First-principles data

We ran DD-r2SCAN on a B-for-Si substitution next to H in an interstitial position in beta-silicon nitride (spin state with total moment 1 μB for defect charge -1 and 0 μB for defect charge -2, metastable form of the defect at charge -1) (remark: it has rearranged away from the named sites; one charge is never the lowest (negative U); the pair isn't bound at some charges; such barriers missed their lab check, and real ones can be far lower) and found that its ΔE<sub>b</sub> for electron capture, q = -1 (classical, from potential energy curves along the configuration coordinate) is 2.38 eV and its Marcus barrier height for hole trapping at the defect with charge -2 is 0.84 eV.

We ran HSE06-D3(BJ)//r2SCAN+rVV10 on the reaction Al(acac)2* + F* + Hacac(g) → Al(acac)3* + HF(g) at a top Al atom (originally bonded to 4 F and 2 O) on amorphous-phase AlOF (rebuilt surface, 1.39 nm² simulation cell) (remark: not checked against measurements; a state may be metastable; crowded by its periodic images; one site of one small amorphous model) and found that its ΔE of ligand uptake is 1.51 eV.

We ran PBE0-D3(BJ)//ωB97X-D3(BJ) on the Ge⁺ + CF<sub>3</sub>⁻ ion-pair channel in electron collisions with gas-phase Ge(CF<sub>3</sub>) (remark: not checked against measurements) and found that its thermodynamic threshold (T = 0 K) is 8.80 eV.

We ran r2SCAN on a Ga atom (bonded to 4 O; 3.37 Å from the defect) at interstitial H (charge +1; as a hydroxyl; nearest metals Zn at 2.4 Å, In at 2.6 Å, In at 2.6 Å, Ga at 2.9 Å and Ga at 3.0 Å) in amorphous oxide with a metal composition of In:Ga:Zn = 1:2:1 (remark: not checked against measurements; a learned potential made the glass; without the cell's charged background, about 0.2 eV higher per unit of positive charge; with the core hole its sign may differ) and found that its Ga 1s BE shift (initial state only) vs. mean Ga BE of the defect-free film is 0.29 eV and its Ga 1s binding energy shift in the initial-state approximation, relative to the same atom without the defect is 0.11 eV.

We ran r2SCAN on a Ni-for-Al substitution in corundum (alumina) (in the q = +1 charge state) and found that its Ni off-site displacement Δr is 0.10 Å.

When an O atom (bonded to 2 In, 1 Ga and 1 Zn; 3.57 Å from the defect) at interstitial H (charge +1; as a hydroxyl; nearest metals Ga at 2.4 Å, Ga at 2.7 Å, Zn at 2.7 Å, Ga at 2.8 Å and Ga at 3.2 Å) in InGaZnO<sub>4</sub> (amorphous) is calculated with HSE06 on r2SCAN geometries (remark: such values missed their lab check; a learned potential made the glass; includes a lasting rearrangement of the glass), the nuclear quadrupole coupling constant C_Q of ¹⁷O is -2.96 MHz.

We ran HSE06 + Boltzmann transport with a constant mean free path on purple plague (AuAl2) in Fm-3m (r2SCAN structure) (remark: the same calculation in r2SCAN missed its lab check) and found that its apparent carrier conc. n<sub>Hall</sub> at 295 K (from magnitude of avg. R<sub>H</sub>) is 3.23 ×10²² cm⁻³ and its Hall mobility μ<sub>H</sub> at 295 K per nanometer of mean free path is 1.91 cm2/V·s.

We ran r2SCAN-D4/SMD//B3LYP-D4 on the breaking of the silicon-silicon bond in Si(SiH<sub>3</sub>)<sub>2</sub>(OH)-SiH<sub>3</sub> (a molecular model of silicon) by the OH⁻ ion in water (1 further explicit water, etchant at 1 mol/L, associative path) (remark: this method missed its lab check; with so few waters the separated reactants lie too high, so the etchant seems too reactive) and found that its effective activation Gibbs energy at 25 °C (maximum rise above the lowest preceding minimum, reactants included) is 62.4 kJ mol⁻¹ and its lg(k/s⁻¹) per bond from Eyring theory at 25 °C and c(etchant) = 1 mol/L is 1.9.

When a Ga atom (bonded to 4 O at 1.82 to 1.87 Å) (the highest in coupling of 3 such) in non-crystalline In-Ga oxide of metal composition In:Ga = 1:1 (defect-free, melt-quenched sample 4) is calculated with HSE06 on r2SCAN geometries (remark: such values missed their lab check; a learned potential made the glass), the quadrupole interaction constant C_Q of the ⁷¹Ga nucleus is 18.8 MHz.

When monoclinic (P21/c) HfO2 with Y on 6.25% of the cation sites and compensating vacancies on 1.56% of the O sites (clamped to the polar phase's (111) plane at +3% biaxial strain, in its own lowest orientation, one quasi-random Hf30Y2O63 cell) is calculated with r2SCAN+rVV10 (remark: not checked against measurements), the theoretical energy band gap (counting any defect levels) is 4.1 eV.

When the elementary step SiI<sub>3</sub>N(C(CH<sub>3</sub>)(NCH<sub>3</sub>))(CH<sub>3</sub>)* → SiI<sub>3</sub>* + Me-amd* over Si-terminated IrSi(011) in the b < a < c setting (Me-amd: N,N'-dimethylacetamidinate) is calculated with harmonic transition-state theory on rev-vdW-DF2 (remark: this method missed its lab check on barriers; a lower, chelated state may have been missed; the path may rise further; a lower path, on which other bonds change too, may exist; only an estimate, as no saddle converged; further bonds break past the saddle), the lg(k<sub>fwd</sub>/s⁻¹) at 200 °C is 6.8, the lg(k<sub>fwd</sub>/s⁻¹) at 300 °C is 7.8 and the lg(k<sub>fwd</sub>/s⁻¹) at 400 °C is 8.6.

When the second transition state in the aqueous cleavage of the Si-O bond of Si(OH)3-OHf(OH)3 (a cluster model of a silicate of Hf) by HF2⁻ (3 further explicit waters, etchant at 1 mol/L, associative path; at this point: Si-O breaks) is calculated with ωB97M-V/SMD//B3LYP-D4, the Wiberg bond index of the Si–O bond to the leaving group is 0.23, the central Si atomic charge (IAO) is 1.93 e and the IAO-derived partial atomic charge on the O being displaced is -0.84 e.

When a pair of neutral Ni and Ba atoms in vacuum (lowest potential curve found, separated-atom asymptote set to zero) is calculated with scalar-relativistic CCSD(T) (remark: not checked against measurements), the interaction energy at a separation of 0.45 Å is 3123.0 eV, the interaction energy at a separation of 0.5 Å is 2227.9 eV, the interaction energy at a separation of 0.6 Å is 1219.7 eV, the interaction energy at a separation of 0.7 Å is 714.7 eV, the interaction energy at a separation of 0.8 Å is 424.5 eV and the interaction energy at a separation of 0.9 Å is 251.4 eV.

We ran rev-vdW-DF2 on a cod adlayer on Rh(111) (1.57 nm² cell, cod: 1,5-cyclooctadiene) (remark: the surface itself rearranges; at best metastable in rev-vdW-DF2; a forced packing, past saturation) and found that its electron work function at a surface coverage of 5.1 nm⁻² is 3.83 eV and its mean Bader charge per adsorbate at 5.1 per nm² is -0.17 e.

We ran r2SCAN-D4//ωB97X-D3(BJ) on the gas-phase dissociative ionization e⁻ + (COF)2 → OCFCO⁺ + F + 2 e⁻ (parent molecule: oxalyl fluoride) and found that its thermodynamic threshold (T = 0 K) is 13.83 eV.

We ran r2SCAN+rVV10 on r2SCAN geometries on K interstitial in amorphous SiOCN with an H content of 11% (electron chemical potential at midgap) (remark: not checked against measurements; the glass is a bond-switching model) and found that its equilibrium charge state is 1 e.

We ran rev-vdW-DF2 on an ordered monolayer of the carboxylic acid C11H5F17O2 (R-COOH → RCOO* + ½ H2, R = 1H,1H,2H,2H-perfluorodecyl) on pristine (110) facet of Mo (2.86 molecules/nm², 1 per cell) (remark: not checked against measurements; a carboxylate has bent over, and binds through its carbon too) and found that its energy of reaction per attached molecule starting from the unfunctionalised substrate and the gas (negative if downhill) is -2.92 eV and its reaction energy per unit area relative to the uncoated surface and gas-phase molecules (negative = favorable) is -8.3 eV/nm².

When slip by 1/3[20-2-1] on (01-12) in Ga2O3 in R-3c (between atomic planes 1.43 Å apart) is calculated with r2SCAN (remark: not checked against measurements; the true top may lie between two points), the unstable stacking fault energy γ<sub>usf</sub> with in-plane relaxation also allowed is 4234 mJ/m² and the normalized displacement at the GSFE curve maximum, with sideways relaxation also allowed is 0.31.

When a Ge-for-In substitution next to a N-for-O substitution in bixbyite indium oxide in Ia-3, #206 (charge +1, spin 1/2, on the In site with 6 O at a mean 2.18 Å, about C1 symmetry, nucleus: N with 1 Ge at 1.96 Å and 3 In at 2.21 to 2.50 Å, part of the defect and with the most spin) is calculated with DD-PBE0 on HSE06 geometries (remark: this charge is never the stable one), the isotropic ¹⁴N hfcc is 25.1 MHz, the ¹⁴N anisotropic hyperfine constant b (A∥ = a + 2b) is 37.1 MHz, the ¹⁴N nuclear quadrupole coupling constant is 4.79 MHz and the N↑ − N↓ in the atom's Voronoi cell is 0.829 electrons.

We ran r2SCAN with HSE06 band edges on a Ru-for-Ga substitution in ordered Ga<sub>0.125</sub>Al<sub>0.875</sub>N in Cm, #8 (chemically ordered alloy) (remark: less sure for a partly filled d or f shell; the host's gap may be too narrow) and found that its (+2/+1) defect level above the top of the valence band is 1.04 eV, its (+2/+1) defect level below the bottom of the conduction band is 4.19 eV, its (+1/0) defect level above the top of the valence band is 2.91 eV, its (+1/0) defect level below the bottom of the conduction band is 2.32 eV, its (0/-1) defect level above the top of the valence band is 3.63 eV and its (0/-1) defect level below the bottom of the conduction band is 1.60 eV.

We ran r2SCAN on a Li-for-Ga substitution next to a Si-for-Ga substitution in wurtzite gallium nitride (charge -1, Cs symmetry, local vibrational mode: the 4th highest of 5 found about its light atoms, in a phonon gap) (remark: its lab check passed, but had no case like this; further local modes may be missing) and found that its ω<sub>harm</sub> is 404 cm-1 and its harmonic wavenumber for ²⁸Si → ³⁰Si isotopic substitution at the Si atom of the defect is 398 cm-1.

We ran r2SCAN + defect scattering theory on interstitial Ni in Ni<sub>2</sub>Al<sub>3</sub> in P-3m1, #164 (remark: not checked against measurements) and found that its Tr(Δρ<sub>0</sub>)/(3c) (c → 0) is 9.27 μΩ cm per at.%, its Δρ<sub>0</sub>,a/c in the dilute limit is 8.57 μΩ cm per at.% and its Δρ<sub>0</sub>,c per at.% in the dilute limit is 10.7 μΩ cm per at.%.

When the ligand transfer O* + NbF5 → O-NbF4* + F*, which hands F to a top Hf atom (originally bonded to 6 O) on m-HfO<sub>2</sub>(-111), clean surface (surface area of 1.31 nm² per cell) is calculated with r2SCAN+rVV10 (remark: not checked against measurements; a higher saddle may lie on the way), the activation barrier relative to the adsorbed state is 0.45 eV, the saddle-point energy relative to the separated reactants is -3.05 eV and the barrier height for the reverse reaction is 0.41 eV.

We ran transition-state theory on PBE0-D3(BJ) with Lindemann falloff on the gas-phase reaction SiI2(CH3)2 → SiI2CH2 + CH4 (remark: the same calculation in ωB97M-V missed its lab check on main-group rates) and found that its log10 of the rate constant in s⁻¹ at 300 °C in 100 Pa of N<sub>2</sub> is -20.4.